Simulation summary

MACE-MPA-0 (machine-learned potential) run on ordered CuS0.6Se0.4 [R3m] finished: elastic constant C44 = 16.83 GPa
DFT (PBE) run on ordered Sn0.25Ge0.25Si0.5O2 [Pm] finished: shortest distance from Ge to its first shell of neighbours = 1.881 Å, longest distance from Ge to its first shell of neighbours = 1.946 Å